Calculated properties

monoclinic HfO2 [P21/c], interstitial Ti, net spin 0 μB at charge +4 and 1 μB at charge +3 | DD-r2SCAN (remark: such values missed their lab check) | vertical emission energy for radiative capture of an electron by the defect in charge state +4 2.69 eV | vertical electron photoionization energy of the defect in charge state +3 5.51 eV